Simulation summary

Crystal, System, Method, Remark, Result
interstitially incorporated C close to where the Al₂O₃ film meets the 4H-SiC(0001) substrate, "1.0 Å into the amorphous Al2O3 from interface 1, the Si face, (0001), of 4H-SiC against Al2O3, bonded to 1 O + 1 Si at charge +2, bonded to 1 Al + 1 H + 1 O + 1 Si at charge -2", DFT-HSE06, one site in one model; includes a wider rearrangement of the stack; the defect moves or rebonds away from this site; this method missed its lab check; includes rebonding, "Franck–Condon level for 0 → -1 above the valence band top of 4H-SiC 3.48 eV; Franck-Condon shift in the final state of the 0 → -1 charge transition 1.38 eV; Franck–Condon level for -1 → 0 above the valence band top of 4H-SiC 0.74 eV; Franck-Condon shift in the final state of the -1 → 0 charge transition 1.36 eV; mass-weighted atomic displacement on charge capture or emission, ΔQ (0/-1) 13.7 amu^½ Å"
"Si vacancy near the 4H-SiC/nitrided SiO₂ interface, polar faces", "0.6 Å into the 4H-SiC from interface 1, the Si face, (0001), of 4H-SiC against nitrided SiO2, at a site bonded to 3 C + 1 N", DFT-HSE06, one site in one model; one charge is only metastable; this method missed its lab check, "Franck–Condon level for -4 → -3 above the valence band top of 4H-SiC 3.08 eV; Franck-Condon shift in the final state of the -4 → -3 charge transition 0.42 eV; mass-weighted atomic displacement on charge capture or emission, ΔQ (-3/-4) 1.1 amu^½ Å"